Computed values

MnFeRh2 [Fm-3m, no. 225]
functional: r2SCAN
largest site-resolved magnetic moment: 3.87 Bohr magnetons
μ_0M_s: 1.92 T
magnitude of the spin polarization at the Fermi level: 63 %
E(lowest non-FM order) − E(FM): 131 meV per magnetic atom

RuZn3 [I4/mmm, no. 139]
functional: r2SCAN
largest site-resolved magnetic moment: 0.72 Bohr magnetons
μ_0M_s: 0.00 T
magnitude of the spin polarization at the Fermi level: 0.00 %
E(lowest non-FM order) − E(FM): -10 meV per magnetic atom

Li4FeCoN2 [P-3m1, no. 164]
functional: r2SCAN
largest site-resolved magnetic moment: 2.35 Bohr magnetons
μ_0M_s: 0.00 T
magnitude of the spin polarization at the Fermi level: 0.00 %

Na2Sc6Hf3N6 [P6_3/mmc, no. 194]
functional: r2SCAN+rVV10
remark: the magnetic order is undecided
largest site-resolved magnetic moment: 0.16 Bohr magnetons
μ_0M_s: 0.00 T
magnitude of the spin polarization at the Fermi level: 0.00 %
E(lowest non-FM order) − E(FM): 0.0 meV per magnetic atom

Sc6RuSn2 [P-62m]
functional: r2SCAN
largest site-resolved magnetic moment: 0.13 Bohr magnetons
μ_0M_s: 0.06 T
magnitude of the spin polarization at the Fermi level: 33 %
E(lowest non-FM order) − E(FM): 4 meV per magnetic atom

Co3GeAs2 [P-62m, no. 189]
functional: r2SCAN
largest site-resolved magnetic moment: 0.66 Bohr magnetons
μ_0M_s: 0.00 T
magnitude of the spin polarization at the Fermi level: 0.00 %
E(lowest non-FM order) − E(FM): -9 meV per magnetic atom

Y3Co13B2 [P6/mmm, no. 191]
functional: r2SCAN
largest site-resolved magnetic moment: 1.92 Bohr magnetons
μ_0M_s: 0.88 T
magnitude of the spin polarization at the Fermi level: 67 %
E(lowest non-FM order) − E(FM): 4 meV per magnetic atom

SrRh3O6 [Cmcm, no. 63]
functional: r2SCAN
remark: the magnetic order is undecided
largest site-resolved magnetic moment: 0.18 Bohr magnetons
μ_0M_s: 0.00 T
magnitude of the spin polarization at the Fermi level: 0.00 %
E(lowest non-FM order) − E(FM): -1 meV per magnetic atom

Ir2ReO6 [P42/mnm]
functional: r2SCAN
largest site-resolved magnetic moment: 0.58 Bohr magnetons
μ_0M_s: 0.00 T
magnitude of the spin polarization at the Fermi level: 0.00 %
E(lowest non-FM order) − E(FM): -23 meV per magnetic atom

ordered Ni3Ge0.5Si0.5 [P4/mmm, no. 123]
functional: r2SCAN+rVV10
remark: the magnetic order is undecided
largest site-resolved magnetic moment: 0.06 Bohr magnetons
μ_0M_s: 0.03 T
magnitude of the spin polarization at the Fermi level: 38 %

Ba3Cr4P4 [I4/mmm, no. 139]
functional: r2SCAN+rVV10
largest site-resolved magnetic moment: 2.89 Bohr magnetons
μ_0M_s: 0.00 T
magnitude of the spin polarization at the Fermi level: 0.00 %
E(lowest non-FM order) − E(FM): -203 meV per magnetic atom

MnSe2O7 [C2/c, no. 15]
functional: r2SCAN+U+rVV10
largest site-resolved magnetic moment: 4.19 Bohr magnetons
μ_0M_s: 0.00 T
E(lowest non-FM order) − E(FM): -6 meV per magnetic atom